We ran r2SCAN+SOC on La2CoNiO6 (R-3) (remark: doubtful: the run may have ended in a false, metastable or unconverged electronic or spin state) and found that its magnetization M is 0.29 μB per atom. We ran PBEsol+SOC on Sm2ZnAl intermetallic (P4/mmm) (on the lattice of Sm2ZnIn) and found that its magnetization M is 2.99 μB per atom.